Computed values

- Ag₅In in P6̄2m: GGA-PBEsol ΔEf -0.05 eV/atom
- CaAuSb in P6₃mc: GGA-PBEsol ΔEf -0.84 eV/atom
- ZrAgGa5 in P4/mmm: GGA-PBEsol ΔEf -0.19 eV/atom
- RuPt₂RhAl₂ in P4̄m2: r2SCAN meta-GGA ΔEf -0.21 eV/atom